First-principles data

At the DD-PBE0 on HSE06 geometries level, vanadium on the tin site in rutile SnO<sub>2</sub> (space group No. 136) (charge 0, spin 1/2, about D2h symmetry, nucleus: V with 6 O at 1.95 to 1.97 Å, part of the defect and with the most spin) (remark: transition-metal guests' couplings missed their lab check; the orbital term is left out, and may be large) shows an isotropic ⁵¹V hyperfine coupling a of -113 MHz and an axial ⁵¹V hyperfine coupling b (A∥ = a + 2b) of -109 MHz.
According to r²SCAN on HSE06 geometries, vanadium (V, which isn't a vacancy) on Al's site in α-Al2O3 (space group R-3c) (charge -1, spin 3/2, about C3 symmetry, nucleus: V with 6 O at 2.03 to 2.08 Å, part of the defect and with the most spin) (remark: transition-metal guests' couplings missed their lab check; the orbital term is left out, and may be large) has an isotropic ⁵¹V hyperfine coupling a of -105 MHz and an axial ⁵¹V hyperfine coupling b (A∥ = a + 2b) of 0.67 MHz.
At the PBEsol on HSE06 geometries level, vanadium on the hafnium site in monoclinic HfO<sub>2</sub> (charge -2, spin 3/2, about C1 symmetry, nucleus: V with 6 O at 2.04 to 2.29 Å, part of the defect and with the most spin) (remark: transition-metal guests' couplings missed their lab check; the orbital term is left out, and may be large) shows an isotropic ⁵¹V hyperfine coupling a of -120 MHz and an axial ⁵¹V hyperfine coupling b (A∥ = a + 2b) of 5.48 MHz.
According to HSE06, S on C's site next to vanadium (V, which isn't a vacancy) on Si's site in 4H-SiC (space group P63mc) (4H polytype, charge +1, spin 1, on the quasi-cubic site of C and the quasi-cubic site of Si, about C3v symmetry, nucleus: V with 4 C at 1.98 to 2.48 Å and 1 S at 2.31 Å, part of the defect and with the most spin) (remark: transition-metal guests' couplings missed their lab check; the orbital term is left out, and may be large) has an isotropic ⁵¹V hyperfine coupling a of -94.5 MHz and an axial ⁵¹V hyperfine coupling b (A∥ = a + 2b) of 41.4 MHz.
According to HSE06, vanadium on the titanium site in rutile TiO<sub>2</sub> (charge 0, spin 1/2, about C2v symmetry, nucleus: V with 6 O at 1.73 to 2.16 Å, part of the defect and with the most spin) (remark: transition-metal guests' couplings missed their lab check; its structure isn't quite that of the measured centre; the orbital term is left out, and may be large) has an isotropic ⁵¹V hyperfine coupling a of -111 MHz and an axial ⁵¹V hyperfine coupling b (A∥ = a + 2b) of -109 MHz.